At the r²SCAN+rVV10 level, the reaction Al-N + NH3 → Al-NH2 + H-N of one molecule with one Al-N bond in a-Al$_3$O$_3$N (at one 1.92 Å bond picked as typical, with the attacked Al bonded to 2 O and 2 N, and the leaving N to 4 Al at angles of 100°, 101° and 113° to the bond, at the transition state) (remark: a learned potential made the glass; other bonds change too) shows an Al(attacked)–N(leaving) distance of 2.15 Å, an Al–N distance (attacked atom to the molecule's N) of 2.21 Å, a distance of the transferred hydrogen atom from the molecule's nitrogen atom of 1.54 Å and a distance between the leaving-group nitrogen and the transferring hydrogen of 1.11 Å.